Calculated properties

one Sc atom on free-standing monolayer 1T-PtSe2 with two Se vacancies, one in each face and as close as they can be; rev-vdW-DF2 on r2SCAN+rVV10 geometries (remark: not checked against measurements; may not be converged; leaving the opening costs more; a lower state that displaces an atom of the sheet isn't counted); energy barrier for passing through the monolayer from its lowest-energy site 0.51 eV
Re single atom on defective free-standing 1H-MoTe$_2$ monolayer with one missing Mo atom; rev-vdW-DF2 on r2SCAN+rVV10 geometries (remark: not checked against measurements; leaving the opening costs more); energy barrier for passing through the monolayer from its lowest-energy site 5.92 eV